First-principles data

Formula; Case; Theory; Remark; Result
clean (10-10) surface of GaN; "C atom (in CH3AlCl; bonded to 3 H and Al) of reacted AlMe2Cl (split into CH3AlCl (on Ga and N) and CH3 (on Ga)), coverage = 1.01/nm2"; r²SCAN+rVV10; other products may be lower; "C–H bond length 1.09 Å; C–Al bond length 1.94 Å; height above the topmost non-hydrogen atom of the adsorbate-free surface 3.1 Å"
bare Ge(100), with buckled dimers (p(2×2)); "C atom (bonded to 3 H and C; one of 4 alike) of intact adsorbed SiH3(NiPr2), coverage 0.78 per nm²"; r²SCAN+rVV10; -; "C–H bond length 1.09 Å; r(C-C) 1.53 Å; height above the topmost non-hydrogen atom of the adsorbate-free surface 4.8 Å"
bare rutile SnO2(110); "C atom (in C2H3O2; bonded to 3 H and C) of reacted acetic acid (split into C2H3O2 (on Sn) and H (on O)), coverage 0.78 per nm²"; r²SCAN+rVV10; other products may be lower; "C–H bond length 1.09 Å; r(C-C) 1.49 Å; height above the topmost non-hydrogen atom of the adsorbate-free surface 2.6 Å"
adsorbate-free Ru(0001); "C atom (bonded to 3 H and N; one of 3 alike) of intact adsorbed AlH3(NMe3), coverage = 0.99/nm2"; r²SCAN+rVV10; -; "C–H bond length 1.09 Å; C–N bond length 1.48 Å; height above the topmost non-hydrogen atom of the adsorbate-free surface 4.3 Å"
hydroxyl-terminated bixbyite In2O3(111) with 3.4 bridging OH groups per square nanometer; "C atom (in CHO2; bonded to H and 2 O) of reacted HCOOH (split into CHO2 (on In) and H (on O)), coverage = 0.56/nm2"; r²SCAN+rVV10; other products may be lower; "C–H bond length 1.10 Å; d_min(C–O) 1.25 Å; d_max(C–O) 1.27 Å; height above the topmost non-hydrogen atom of the adsorbate-free surface 1.0 Å"
dehydrated a-SiO2 (strained, exposed Si sites, 1.4 free OH nm⁻²); "C atom (bonded to H, 2 C and Ru; one of 9 alike) of intact adsorbed (benzene)(1,3-cyclohexadiene)ruthenium, coverage = 0.69/nm2"; r²SCAN+rVV10; "one small patch, and a learned potential made the glass; the surface is metastable, as it has a lower form"; "C–H bond length 1.08 Å; min. C-C bond distance 1.40 Å; C-C bond length (max) 1.43 Å; C–Ru bond length 2.24 Å; height above the topmost non-hydrogen atom of the adsorbate-free surface 2.3 Å"
hydroxylated α-Al2O3(0001) (15.3 bridging OH/nm²); "C atom (in C4H10O2Sb; bonded to 2 H, O and C; one of 2 alike) of the adsorbed product of the step O-H* + Sb(OEt)3 → O-Sb(OEt)2* + EtOH, coverage = 0.73/nm2"; r²SCAN+rVV10; the product may have lower forms; "C–H bond length 1.10 Å; C–O bond length 1.43 Å; r(C-C) 1.52 Å; height above the topmost non-hydrogen atom of the adsorbate-free surface 3.1 Å"